Computed values

## Mg5Cu(10-10) slab (P-62m), 4.6 Å film
HSE06 results
remark: doubtful
density of states within about 0.2 eV of the Fermi energy: 0.437 states/eV per atom

## Sc5AuAl4 (P4/mmm)
r2SCAN+SOC results
remark: doubtful
density of states within about 0.2 eV of the Fermi energy: 0.588 states/eV per atom

## Mg3PdAu(010) slab (Cmcm), 7.9 Å film
LDA results
remark: doubtful
density of states within about 0.2 eV of the Fermi energy: 0.293 states/eV per atom

## LaPtAl(001) slab (Pnma), 7.8 Å film
HSE06 results
density of states within about 0.2 eV of the Fermi energy: 0.656 states/eV per atom